DFT results

Neutral antisite Ni on the Ta sublattice in NiSiTa (Pnma) (simulation box of 24 atoms) was studied in r2SCAN (remark: doubtful: the result may have an error that comes from the set-up or the analysis), where its mean outward displacement of first-shell atoms from the defect site equals -0.015 Å.